Within DFT (PBEsol), a cubic SnMg2(110) slab (11.9 Å film) is found to have a work function of 3.90 eV.
Within DFT (PBE), a (0001) film of Sb (about 15 Å thick, with Bi for the outermost Sb) is found to have a work function of 3.37 eV.
Within DFT (PBEsol), the (001) surface of orthorhombic NiGe (Pnma) (11.5 Å film) is found to have a work function of 4.46 eV.
A free-standing 2D crystal of Y2C2IBr (Cm, no. 8) (1 layer) was studied in DFT (r2SCAN) (remark: doubtful), where its work function equals 4.34 eV.
a PdPtGe2(010) slab (Pmn2_1, no. 31) (11.4 Å film) was studied in DFT (r2SCAN), where its work function equals 4.74 eV.
The (100) surface of Ni2GeNb (Pmmn) (6.0 Å film) was studied in DFT (PBEsol), where its work function equals 4.40 eV.
Within DFT (PBEsol), a Ni2LuB2C(100) slab (I4/mmm, no. 139) (7.0 Å film) is found to have a work function of 4.03 eV.
Within DFT (r2SCAN), a PdPtSi(100) slab (I-4m2, no. 119) (12.1 Å film) is found to have a work function of 5.03 eV.
Within optB88-vdW, a Co2SrAs2(101) slab (I4/mmm, no. 139) (3.7 Å film) is found to have a work function of 4.29 eV.
a Sc2CN(110) slab (P4/mmm, no. 123) (11.5 Å film) was studied in DFT (r2SCAN), where its work function equals 4.22 eV.
Within optB88-vdW, a free-standing 2D crystal of NbBiC2 (R3m, no. 160) (4 layers) (remark: doubtful) is found to have a work function of 5.92 eV.
Within DFT (LDA), a SnSi2CGe2(100) slab (Imm2, no. 44) (5.6 Å film) is found to have a work function of 4.99 eV.
a MoHfN2(11-20) slab (P-6m2, no. 187) (4.5 Å film) was studied in vdW-DF-C09, where its work function equals 3.47 eV.
The (110) surface of NaYAgIn (P4mm) (10.3 Å film) was studied in DFT (LDA), where its work function equals 2.93 eV.
Within DFT (PBEsol), a L12 Ru3Nb(111) slab (6.7 Å film) is found to have a work function of 4.82 eV.
Within hybrid DFT (HSE06), an As_S center in a sheet of WS2 (7.14% As) (remark: doubtful) is found to have a work function of 6.07 eV.
a NiAs-type SnPt(10-10) slab (7.1 Å film) was studied in optB88-vdW, where its work function equals 4.36 eV.
A Pb_Bi center in a sheet of BiSbSeTe2 (1 in 4) was studied in DFT (r2SCAN), where its work function equals 5.46 eV.
Within DFT (LDA), an Ir2TaZrSi2(100) slab (Pmn2_1, no. 31) (7.7 Å film) is found to have a work function of 4.48 eV.
a NiRuGe2(001) slab (P2_1, no. 4) (14.2 Å film) was studied in revPBE, where its work function equals 4.18 eV.
an Al3Ni2Ru(100) slab (Cmmm, no. 65) (6.1 Å film) was studied in DFT (PBEsol), where its work function equals 4.87 eV.
Within DFT (PBE), a Sn2Au(111) slab (Fm-3m, no. 225) (15.3 Å film) is found to have a work function of 4.06 eV.
Within WC, a B20 MnSi(001) slab (P2_13, no. 198) (4.5 Å film) is found to have a work function of 4.30 eV.
Within DFT (PBEsol), the (11-20) surface of AgAl3 (P-6m2) (13.0 Å film) is found to have a work function of 4.29 eV.
Within DFT (PBEsol), a Nb2TaZrN4(11-20) slab (P3m1, no. 156) (4.5 Å film) is found to have a work function of 3.94 eV.
Within DFT (PBEsol), a VSc2(11-20) slab (P-6m2, no. 187) (7.0 Å film) is found to have a work function of 3.82 eV.
an IrRuO4(100) slab (P-42_1m, no. 113) (6.7 Å film) was studied in DFT (PBEsol), where its work function equals 5.81 eV.
a full-Heusler GaMnCo2(110) slab (4.0 Å film) was studied in DFT (PBE), where its work function equals 4.34 eV.
A P_Te center in a sheet of CuTe (12.5% P) was studied in DFT (PBE) (remark: doubtful), where its work function equals 4.49 eV.
an AlSc3(111) slab (Pm-3m, no. 221) (12.6 Å film) was studied in DFT (LDA), where its work function equals 3.92 eV.
Within DFT (PBEsol), the (100) surface of WGeSi (P4/nmm) (8.1 Å film) is found to have a work function of 4.87 eV.
Within DFT (LDA), a CoIrGeSi(001) slab (P2_1, no. 4) (9.6 Å film) is found to have a work function of 4.92 eV.